Ge$_{6}$SSe$_{3}$Te$_{2}$ (P3m1), neutral Ge monovacancy (VGe) (site 6 of 6), 36-atom supercell, referenced to the pure elements
functional: PBEsol+SOC
remark: doubtful: it includes the strain energy of another functional's geometry
formation energy E$_{f}$: 0.80 eV

Si$_{2}$CN$_{4}$ (Aea2), Ni-for-C substitution (NiC), dopant: Ni, 25%
functional: vdW-DF3-opt1
calculated widest DOS gap near the Fermi level E$_{F}$: 2.647 eV
calculated electronic gap between occupied and empty levels: 1.252 eV

(100)-oriented HfZrCoSi$_{2}$ surface (I$\bar{4}$m2), 7.6 Å thin film
functional: MS0
remark: doubtful: it includes the strain energy of another functional's geometry
γ$_{surf}$: 1.76 J/m2

PdTl2F6 (P-3m1)
functional: HLE16
hole conductivity effective mass (directional harmonic mean): 2.445 m_0

(100)-oriented TaWAu surface (P4/nmm), 4.9 Å thin film
functional: DFT-r2SCAN
DOS within ~0.2 eV of E$_{F}$: 0.484 states/eV per atom

(10$\bar{1}$0)-oriented YNi$_{2}$CuGa$_{4}$ surface (R$\bar{3}$m), 3.5 Å thin film
functional: DFT-r2SCAN
remark: doubtful: the cells may differ in a second way, such as a distortion that only some of them made, so their differences needn't come from the stated change
γ$_{surf}$: 1.49 J/m2

K2ZrF6 (C2/c), (110) surface, 11.3 Å film
functional: HISS
remark: doubtful: it includes the strain energy of another functional's geometry
γ$_{surf}$: 0.31 J/m2

SnMoS$_{3}$Se (C2/m), isolated sheet, thickness of 2 layers
functional: r2SCAN+rVV10
calculated energy gap: 0.00 eV